- dimolybdenum carbide (Pbcn), cleavage fracture on (010) planes, ζ-Fe2N type, a < c < b, cleavage through a 1.54 Å interlayer gap, mixed Mo–C layer on top of both surfaces: RPBE on rescaled r2SCAN geometries (remark: not checked against measurements) work of cleavage into two relaxed (1×1) surfaces 5.51 J/m², sum of the unrelaxed surface energies of the two cleavage faces (γ1 + γ2) 6.57 J/m², maximum traction under rigid separation (estimated at the r2SCAN peak-traction opening) 43.7 GPa
- indium(III) arsenide (F-43m), cleavage fracture on (100) planes, stepped cut, 6.11 × 6.11 Å cell: HSE06 on r2SCAN geometries (remark: not checked against measurements; the clean faces are a reconstruction, which may need heat to form; may depend on the slab's thickness) Griffith work of fracture after relaxation (both fracture surfaces together, lowest-energy structure identified by r2SCAN) 1.422 J/m²